Simulation summary

monoclinic BaS2Sn [P21/c]
functional: DFT-HSE06
theoretical least direct gap: 2.55 eV
theoretical band gap with spin-orbit coupling: 2.36 eV
expt.: band gap 2.4 eV (monoclinic)

MgAl2GeN4 [Pmn21]
functional: DFT-HSE06
theoretical least direct gap: 4.88 eV
theoretical band gap with spin-orbit coupling: 4.88 eV